{"compound": "single-layer GeS with the SnS-type structure", "system": "uniform polarization reversal at fixed lattice, s is the path length over all atoms", "method": "r2SCAN+rVV10", "remark": "not checked against measurements", "metal off-centering along the armchair direction at s = 0.22 Å [Å]": 0.57, "metal off-centering along the armchair direction at s = 0.44 Å [Å]": 0.43, "metal off-centering along the armchair direction at s = 0.69 Å [Å]": 0.25, "metal off-centering along the armchair direction at s = 1.14 Å [Å]": 0.01, "metal off-centering along the armchair direction at s = 1.49 Å [Å]": 0.00}